First-principles data

| crystal | case | method | remark | result |
|---|---|---|---|---|
| Cl as an interstitial at the interface of Al(001) on Ge(001) | 1.55×10¹⁴ per cm² | r2SCAN meta-GGA | another sort of site lies lower; a lone dopant may differ; an idealized interface; this method failed its lab check | solute energy difference (aluminum interior minus germanium interior) 0.82 eV; n-SBH shift relative to the undoped interface 0.08 eV |
| interstitial chlorine segregated at the ZrSi$_{2}$(010)/Si(001) interface | 1.69×10¹⁴ per cm² | r2SCAN meta-GGA | another sort of site lies lower; the contact is strongly strained; a lone dopant may differ; an idealized interface; this method failed its lab check | site energy inside ZrSi$_{2}$ with respect to that inside Si -1.60 eV |
| ScSi(010)/Si(001) interface with Bi substituted for Si | 1.69×10¹⁴ per cm² | r2SCAN meta-GGA | a lone dopant may differ; an idealized interface; this method failed its lab check | site energy inside ScSi with respect to that inside Si -0.39 eV |
| Cl as an interstitial at the interface of WSi2(110) on Si(111) | 1.95×10¹⁴ per cm² | r2SCAN meta-GGA | another sort of site lies lower; the contact is strongly strained; a lone dopant may differ; an idealized interface; this method failed its lab check | site energy inside WSi$_{2}$ with respect to that inside Si 7.30 eV |